Simulation summary

compound, space group, theory, result
Cs3RbCa4As2Sb2, I4mm, SevenNet-0+D3(BJ) (machine-learned potential), transverse wave speed cT in a polycrystalline solid 1.279 km/s; ΘD (elastic) 126.7 K
TiRhCu, C2/c, r2SCAN+D3(BJ)-ATM, volume per atom 14 Å^3/atom
Hf3TiO8, I-42m, PBEsol, lowest optical phonon frequency at Γ (imaginary shown as negative) 67.70 cm⁻¹
Hf2ZrNbN4, P3m1, r2SCAN+rVV10, volume per atom 11 Å^3/atom
CaSn2S3, P-3m1, TM, calculated minimum direct band gap 0.418 eV
CsRhSe2, R-3m, PET-OMat-S (machine-learned potential), volume per atom 26 Å^3/atom
Fe2GaB2, P2/m, SevenNet-l3i5 (machine-learned potential), frequency of the highest optical mode at Γ in the computed cell 743.8 cm⁻¹
MoTa2W3, P4/mmm, EAM (force field), volume per atom 16 Å^3/atom